When a Ga atom (bonded to 4 O; 3.40 Å from the defect) at interstitial H (charge -1; as H on metal; nearest metals Ga at 1.6 Å, In at 2.3 Å, Zn at 2.7 Å, Ga at 3.0 Å and Ga at 3.0 Å) in amorphous InGaZnO4 of low density (4.75 g/cm³) is calculated with DFT (r2SCAN) (remark: such values missed their lab check; a learned potential made the glass; usually not the lowest form at this charge; includes a lasting rearrangement of the glass), the gallium-71 quadrupolar coupling C_Q is 25.2 MHz and the asymmetry parameter of the nuclear quadrupole interaction is 0.19.